Calculated properties

DFT-r2SCAN gives SrLa(AsO₄)₂ (I-4, tetragonal) a formation enthalpy of -2.25 eV/atom.

r²SCAN+rVV10 gives Pb2HgCrO6 (P-1) a formation enthalpy of -1.45 eV/atom.